Computed values

* TaNb3V4Al4 in Pmm2, no. 25, (001) biaxial strain, ε = -0.5%: r²SCAN lowest q = 0 optical phonon frequency ν_opt (minus sign if imaginary) 96.68 1/cm
* YScIn2N4 in C2/m, -1.2% biaxial strain in the (001) plane: r²SCAN static dielectric constant 44.6
* Li2TiN2 in P-3m1, no. 164, in the unit cell of Li2HfN2: DD-RSH-CAM calculated smallest direct gap 2.618 eV
* ZrGaSe in P4/nmm, no. 129: GGA-PBEsol volume 18.7 Å³ per atom
* BaIrNiGa in R3m: r²SCAN volume 22.3 Å³ per atom
* FeRhNi4 in Amm2: GGA-PBEsol lowest q = 0 optical phonon frequency ν_opt (minus sign if imaginary) 149.9 1/cm
* CeScSi in I4/mmm, no. 139, (001) biaxial strain, ε = -2%: HSE calculated bandgap 0.00 eV
* Pb2TeSe6 in C2/m: GGA-PBEsol average distance between Pb and its 6 nearest neighbours 3.043 Å
* Al3P2As in I-4m2, no. 119: PET-MAD-S 1.6 (machine-learned potential) Hill-averaged shear modulus G_H 45.01 GPa, E_Hill 112.5 GPa, C11 143.5 GPa, C12 25.96 GPa, C13 54.85 GPa, C33 115.0 GPa
* Be4IrAl in F-43m, no. 216: PET-OMAD-S (machine-learned potential) volume 9.4 Å³ per atom
* Cd5Cu in P-3m1, no. 164, in the unit cell of Ag5Cu: r²SCAN average nearest-neighbor distance 2.745 Å, mean bond length between the Cd site and its 12 nearest neighbours 2.874 Å
* Rb2AuCl in Cmcm, no. 63, ε_[010] = -2.4%, uniaxial: optB86b-vdW calculated bandgap 0.58 eV
* LiIn2AsS2 in I-4m2, no. 119: r²SCAN electron effective mass m* 0.14 m_0
* ordered YSb0.25As0.75 in Pm-3m, no. 221: HSE (remark: doubtful: it includes the strain energy of another functional's geometry) formation energy -1.67 eV per atom
* SbN9 in R-3, no. 148, at 6 GPa: HSE06+D3(BJ) calculated smallest direct gap 3.093 eV
* Fe6Al3VSi2 in Cmmm, no. 65, ε_[001] = +1.6%, uniaxial: PET-OMat-S (machine-learned potential) strain energy 2.469 meV atom⁻¹, longitudinal stress in uniaxial tension (+) or compression (−) 4.394 GPa
* InAl2NAs2 in Imm2, -2.25% biaxial strain in the (100) plane: HSE volume 19.1 Å³ per atom
* CaPdCu in Imma, no. 74: PET-OMat-S (machine-learned potential) Hill-averaged shear modulus G_H 33.77 GPa, E_Hill 88.71 GPa, Poisson's ratio (Hill) 0.314, speed of sound (longitudinal, polycrystalline) 4.412 km s⁻¹, transverse elastic wave velocity in the polycrystal 2.299 km s⁻¹, θ_D from the mean sound velocity 291.2 K
* BeAg2SiS4 in I-4, no. 82, in the unit cell of BeAg2GeS4: HSE calculated bandgap 3.27 eV
* CaZn2Si in R-3m, no. 166: optB86b-vdW near-Fermi-level density of states (DOS, window half-width ≈ 0.2 eV) 0.454 states/eV per atom, avg. Fermi velocity v_F 6.358 10⁵ m/s
* Hf2MoPd in P4/mmm, no. 123: HSE volume 18.2 Å³ per atom
* MoSbBi in I4/mmm: N12 near-Fermi-level density of states (DOS, window half-width ≈ 0.2 eV) 0.563 states/eV per atom
* AgZn2AlSeS3 in Cm, no. 8: GGA-PBEsol static dielectric constant 9.2
* Ta2MoCN2 in Ama2: r2SCAN-L volume 11.4 Å³ per atom